Formula	Space group	System	Functional	Remark	Result
NH-precovered Ir(111) (5.6 NH per nm²) with adsorbed Ir(CH2CHCH2)3	-	1.61 nm² cell	r2SCAN+rVV10//rev-vdW-DF2	the same calculation in rev-vdW-DF2 missed its lab check on clean surfaces; the layer has a lower arrangement that the search missed; the search may have missed a lower arrangement of the layer; it binds differently on the clean surface	change in adsorption energy relative to the clean surface (positive = weaker binding) 0.76 eV
polar orthorhombic (Pca21) ZrO2 with Ti on 12.5% of the cation sites	-	(001) film at 0% biaxial strain, one quasi-random Zr28Ti4O64 cell, uniform polarization reversal through the tetragonal structure	DFT-r2SCAN	not checked against measurements	energy of the switched state relative to the initial state, with the dopant sites unchanged 6.7 meV per formula unit; ferroelectric polarization Ps along c, half of the total reversal 2P_s 45.5 μC/cm2
bare Si0.5Ge0.5(100), with buckled dimers (p(2×2))	-	surface Si atom (bonded to Si and Ge, and to 2 O of the adsorbate; 0.8 Å below the adsorbate-free surface's top heavy atom) beside reacted O2 (split into O (on Si) and O (on Ge and Si)), coverage 0.82 per nm²	HSE06 ΔSCF on r2SCAN+rVV10 geometries	one random arrangement of the alloy; other products may be lower	Si 2p3/2 BE (vs. E_vac of the adsorbate-free surface, one-point calibration to experiment) 105.61 eV; Si 2p3/2 CLS relative to the substrate component 1.39 eV
I-exchanged Si(110):H (one H per top Si atom) with 4.8 H per nm² converted to I	-	removal of one surface atom as SiI(g), 1.25 nm² cell	r2SCAN+rVV10	not checked against measurements; an upper bound	energy of removal at the most favourable site found, using surface ligands where any are needed 5.19 eV
Fe3 cluster on Ag(111)	-	lowest flat-lying form	r2SCAN+rVV10	-	r_min(Fe-Fe) within the cluster 2.32 Å; shortest distance to a surface Ag atom 2.64 Å; Q_Bader of the cluster 0.69 e; Σm_Hirshfeld over the cluster atoms (spin only) 10.2 Bohr magnetons; adhesion energy from a single-point free-cluster reference at the supported geometry (positive if bound) 4.93 eV
amorphous mixed oxide of indium, gallium and zinc in the atomic proportions 3:2:1	-	In atom (bonded to 6 O; 3.70 Å from the defect) at an O vacancy (charge +2; the missing O was bonded to 1 In, 2 Ga and 1 Zn; nearest metals Zn at 2.4 Å, Ga at 2.5 Å, In at 2.8 Å, Ga at 2.9 Å and Ga at 3.5 Å)	LAK on r2SCAN geometries	such values missed their lab check, which had only other elements; a learned potential made the glass	¹¹⁵In quadrupolar coupling constant C_Q -64 MHz
HfB2	P6/mmm	Ag migration by the interstitial mechanism	PBEsol on r2SCAN geometries	not checked against measurements	relative energy of the true interstitial configuration, referenced to the most stable configuration with the atom on a host site 3.64 eV
amorphous In-Zn-O with In:Zn = 1:5	-	Zn atom (with a share of the trapped electrons; neighbours O at 2.00, 2.04 and 2.09 Å; nearest metal Zn at 2.60 Å; 4.53 Å from the defect) at interstitial H (charge -1; as a hydroxyl; nearest metals Zn at 2.5 Å, Zn at 2.5 Å, Zn at 2.5 Å, Zn at 2.6 Å and Zn at 3.1 Å)	HSE06 on r2SCAN geometries	such values missed their lab check; a learned potential made the glass; it may ionize in a larger cell; metals trap two of the electrons, and in HSE06 such forms are almost never as stable as charge +1	⁶⁷Zn C_Q -12.6 MHz; EFG tensor asymmetry 0.37
single layer of NbOI2-type NbOCl2	-	at +4% strain along the halogen-bridged axis with the other axis held, relaxed from a polar start	DFT-PBEsol	not checked against measurements	valence band edge referenced to the upper vacuum level -5.849 eV; CBM energy referenced to the top-surface vacuum level -5.187 eV
amorphous In-Ga-O with In:Ga = 3:1	-	O atom (bonded to 3 In; 2.96 Å from the defect) at an O vacancy (charge +2; the missing O was bonded to 3 In and 1 Ga; nearest metals In at 2.1 Å, In at 2.2 Å, In at 2.6 Å, Ga at 2.6 Å and In at 3.6 Å)	LAK on r2SCAN geometries	such values missed their lab check; a learned potential made the glass	C_Q (e²qQ/h) of ¹⁷O 5.39 MHz
amorphous In-Zn-O with In:Zn = 2:1	-	O atom (bonded to 2 In and 2 Zn; 2.86 Å from the defect) at an O vacancy holding one H (charge -1; as H on metal; the missing O was bonded to 2 In and 1 Zn; nearest metals In at 1.4 Å, In at 2.0 Å, Zn at 3.1 Å, Zn at 3.2 Å and In at 3.7 Å)	DFT-r2SCAN	such values missed their lab check; a learned potential made the glass; metals trap two of the electrons, and in HSE06 such forms are almost never as stable as charge +1; includes a lasting rearrangement of the glass	C_Q (e²qQ/h) of ¹⁷O 2.41 MHz; EFG tensor asymmetry 0.41
elementary step SiH4* → SiH3* + H* on NbSi2(10-12) (Si termination) with CH3O pre-adsorbed at 7.8 per nm²	-	1.53 nm² cell	harmonic transition-state theory on RPBE//rev-vdW-DF2	the surface itself rearranges; an adsorbed state may be short-lived; it may split as it lands; the layer rearranges into a higher form than its reference, and a lower one may exist; no saddle was found on the path	log10(kf/s⁻¹) at 200 °C -3.1; log10(kf/s⁻¹) at 300 °C -0.9; log10(kf/s⁻¹) at 400 °C 0.7
the reaction Cu(CH3C(O)CHC(CH2)O)(acac)* → Cu(acac)* + CH3C(O)CHC(CH2)O* on Al/Cu-terminated η2-CuAl(001) (axes b < c < a)	-	acac: acetylacetonate	r2SCAN+rVV10//rev-vdW-DF2	the same calculation in rev-vdW-DF2 missed its lab check	energy barrier for the surface reaction from the adsorbed initial state 1.41 eV
amorphous mixed oxide of indium, gallium and zinc in the atomic proportions 5:1:6	-	Zn atom (bonded to 4 O; 3.99 Å from the defect) at interstitial H (charge -1; as H on metal; nearest metals Zn at 1.6 Å, Zn at 1.9 Å, In at 2.0 Å, Zn at 2.2 Å and In at 3.4 Å)	DFT-r2SCAN	not checked against measurements; a learned potential made the glass; usually not the lowest form at this charge; without the cell's charged background, about 0.2 eV higher per unit of positive charge; with the core hole its sign may differ	initial-state Zn 1s core-level binding energy shift relative to the Zn average in the defect-free film -0.05 eV; initial-state chemical shift of the Zn 1s XPS binding energy from the same atom's defect-free value -0.18 eV
amorphous mixed oxide of indium, gallium and zinc in the atomic proportions 1:1:4	-	Zn atom (bonded to 4 O; to 5 O without the defect; 2.27 Å from the defect) at an O vacancy holding one H (charge -1; as H on metal; the missing O was bonded to 2 Ga and 2 Zn; nearest metals Zn at 1.3 Å, Ga at 1.9 Å, Ga at 2.4 Å, Zn at 2.5 Å and Zn at 2.9 Å)	DFT-r2SCAN	not checked against measurements; a learned potential made the glass; metals trap two of the electrons, and in HSE06 such forms are almost never as stable as charge +1; without the cell's charged background, about 0.2 eV higher per unit of positive charge; with the core hole its sign may differ	initial-state Zn 1s core-level binding energy shift relative to the Zn average in the defect-free film 0.31 eV; initial-state chemical shift of the Zn 1s XPS binding energy from the same atom's defect-free value 0.40 eV
Al3Ni2	P-3m1, #164	zinc diffusing by the vacancy mechanism, on Ni's site, paired with a vacancy of Ni	DFT-r2SCAN	not checked against measurements; an upper bound; activation energies built on it missed their lab check	activation energy for migration within the (001) plane 2.96 eV; Em (3D), upper bound 2.99 eV; highest transition-state energy among the impurity hops, referenced to the ground-state impurity–vacancy complex 1.69 eV
amorphous Ga-Zn-O with Ga:Zn = 1:2	-	Zn atom (bonded to 4 O; 3.80 Å from the defect) at an O vacancy holding two H (charge +2; as one H on metal and a hydroxyl; the missing O was bonded to 1 Ga and 3 Zn; nearest metals Ga at 1.7 Å, Zn at 2.3 Å, Zn at 2.8 Å, Zn at 3.0 Å and Zn at 3.4 Å)	DFT-r2SCAN	not checked against measurements; a learned potential made the glass; without the cell's charged background, about 0.2 eV higher per unit of positive charge; with the core hole its sign may differ	initial-state Zn 1s core-level binding energy shift relative to the Zn average in the defect-free film 0.27 eV; initial-state chemical shift of the Zn 1s XPS binding energy from the same atom's defect-free value -0.06 eV
the gas-phase ion-pair formation e⁻ + SbMe2(NEtMe) → SbMe2⁻ + NEtMe⁺ (rearranged) + e⁻	-	-	CCSD(T)//ωB97X-D3(BJ)	not checked against measurements	0 K thermochemical threshold energy 6.60 eV
N-doped Pca2₁ Hf0.5Zr0.5O2 with N substituting on 3.12% of the anion sublattice and compensating O vacancies on 1.56% of O sites	-	(111) film at 0% biaxial strain, one quasi-random Hf16Zr16O61N2 cell, uniform polarization reversal with oxygen crossing the cation planes, through Pbcm	r2SCAN+rVV10	not checked against measurements	polarisation switching barrier 167.1 meV per formula unit; energy of the switched state relative to the initial state, with the dopant sites unchanged 18.1 meV per formula unit; ferroelectric polarization Ps along c, half of the total reversal 2P_s 67.2 μC/cm2; out-of-plane Ps 39.2 μC/cm2
hydroxyl-covered m-HfO2(-111) with terminal OH at 2.3/nm², bridging OH at 2.3/nm² and H2O at 2.3/nm²	-	F atom (in C4F5; bonded to C; F-C 1.36 Å; one of 3 alike) of reacted hexafluorobutadiene (split into F (on Hf) and C4F5 (on O)), coverage 0.76 per nm²	r2SCAN+rVV10	other products may be lower	height z (z = 0 at the top heavy atom of the adsorbate-free surface) 2.8 Å
the gas-phase abstraction Co(Me-amd)2 + OH → Co(CH3NC(CH2)NCH3)(Me-amd) + H2O	-	Me-amd: N,N'-dimethylacetamidinate	ωB97M-V//ωB97X-D3(BJ)	-	quantum tunnelling correction factor at 100 °C from the Eckart model for the highest transition state 1; quantum tunnelling correction factor at 200 °C from the Eckart model for the highest transition state 1; quantum tunnelling correction factor at 300 °C from the Eckart model for the highest transition state 1; quantum tunnelling correction factor at 400 °C from the Eckart model for the highest transition state 1
H3PO4-mediated hydrolysis of the Si-O bond in the Si(CH2SiH3)(OH)2-OSiH3 cluster (low-k film or silane monolayer model) in aqueous solution	-	3 further explicit waters, etchant at 1 mol/L, associative path	B3LYP-D4/C-PCM	this method missed its lab check	Gibbs free energy increase at 25 °C between the two points that define the ωB97M-V barrier 95.5 kJ mol⁻¹
amorphous mixed oxide of indium, gallium and zinc in the atomic proportions 1:4:1	-	O atom (bonded to 2 Ga and 1 Zn at 1.82 to 1.93 Å), defect-free, quenched sample 8	DFT-r2SCAN	such values missed their lab check; a learned potential made the glass	C_Q (e²qQ/h) of ¹⁷O 4.29 MHz; EFG tensor asymmetry 0.27
polar Pca2₁ ZrO2 with cation-site Al and anion-site H fractions of 3.12% and 1.56% respectively	-	stress-free, one quasi-random Zr31AlO63H cell, single domain, axis 1 the long one and 3 along the polarization as counted from fluorite	DFT (LDA)	not checked against measurements	elastic constant C11 389 GPa; elastic constant C22 384 GPa; elastic constant C33 362 GPa; elastic constant C23 130 GPa; elastic constant C13 125 GPa; elastic constant C12 160 GPa
amorphous In-Ga-Zn oxide (In:Ga:Zn = 5:1:3)	-	O atom (bonded to 3 In; 3.35 Å from the defect) at interstitial H (charge +1; as a hydroxyl; nearest metals Zn at 2.4 Å, Zn at 2.5 Å, Zn at 2.5 Å, In at 2.6 Å and In at 2.7 Å)	DFT-r2SCAN	not checked against measurements; a learned potential made the glass; the structure isn't a minimum in HSE06; includes a lasting rearrangement of the glass; without the cell's charged background, about 0.2 eV higher per unit of positive charge; with the core hole its sign may differ	initial-state O 1s core-level binding energy shift relative to the O average in the defect-free film -0.20 eV; initial-state chemical shift of the O 1s XPS binding energy from the same atom's defect-free value 0.03 eV
interstitial H in amorphous In-Si-Zn oxide (In:Si:Zn = 3:1:2)	-	-	HISS + transition-state theory with r2SCAN prefactors	a learned potential made the glass; the activation energy is too high, to judge by measurements on In-Ga-Zn oxides	sample-to-sample spread (σ) of the diffusion activation energy Ea, q = +1, over 100–400 °C 0.17 eV
beta-Ga2O3	-	gallium-site beryllium complexed with the oxygen vacancy, charge 0, spin 1/2, on the Ga site with 4 O at a mean 1.84 Å and the O site with 3 Ga at a mean 1.91 Å, about Cs symmetry, nucleus: O with 4 Ga at 1.87 to 2.11 Å, 2.01 Å from the atom with the most spin, mean of 2 alike	DFT-HSE06	this charge is never the stable one	principal component of A(¹⁷O) with the smallest absolute value -46.2 MHz; oxygen-17 hyperfine interaction tensor eigenvalue with the middle absolute value -46.4 MHz; oxygen-17 hyperfine interaction tensor eigenvalue farthest from zero -60.5 MHz; core-polarization contribution to the ¹⁷O isotropic hyperfine coupling constant 2.92 MHz
bixbyite In2O3	Ia-3, #206	indium-site aluminum complexed with oxygen-site nitrogen, charge +2, C1 symmetry, atom: the defect's Al, with 4 O and 1 N as neighbours	DFT-r2SCAN	-	on-site IFC along the stiffest principal axis (rest of the lattice fixed) 23.7 eV/Å²; on-site force constant along the intermediate principal axis (all other atoms fixed) 21.0 eV/Å²; on-site IFC (softest axis, other atoms fixed) 11.8 eV/Å²
third transition state in the aqueous oxidation of the Si-C bond of SiF3-CH2SiH3 (a cluster model of SiC or SiCO) by HO2⁻	-	3 further explicit waters, etchant at 1 mol/L, multistep oxidation; at this point: C-O forms, Si-C breaks, O-O breaks and H transfer	B3LYP-D4/C-PCM	-	Si-C bond distance (bond to the leaving group) 2.018 Å; imaginary frequency magnitude 540 1/cm
the gas-phase dissociative ionization e⁻ + WCl5(OtBu) → WCl4(OtBu)⁺ + Cl + 2 e⁻	-	-	B2GP-PLYP-D3(BJ)//ωB97X-D3(BJ)	not checked against measurements	0 K thermochemical threshold energy 10.09 eV
amorphous In-Ga-O with In:Ga = 2:1	-	In atom (neighbours O at 2.02, 2.03, 2.10 and 2.10 Å; nearest metal Ga at 3.14 Å; 2.27 Å from the defect) at an O vacancy (charge +2; the missing O was bonded to 3 In and 1 Ga; nearest metals In at 2.3 Å, Ga at 2.4 Å, In at 2.5 Å, In at 3.2 Å and Ga at 3.5 Å)	LAK ΔSCF on r2SCAN geometries	not checked against measurements; a learned potential made the glass; without the cell's charged background, about 0.2 eV higher per unit of positive charge	ΔBE(In 3d) relative to the In mean in the defect-free film 0.66 eV
bare monoclinic ZrO2(-111)	-	surface O atom (bonded to 2 Zr, and to Zn of the adsorbate; 0.1 Å above the adsorbate-free surface's top heavy atom; one of 2 alike) beside the adsorbed product of the step ZnEt* → Zn* + Et* (earlier: ZnEt2 dissociates at its bond to Et), coverage 0.75 per nm²	PBEsol ΔSCF on r2SCAN+rVV10 geometries	its lab check passed, but had no case like this; the product may have lower forms	O 1s BE (vs. E_vac of the adsorbate-free surface, one-point calibration to experiment) 535.21 eV; O 1s CLS relative to the substrate component -0.13 eV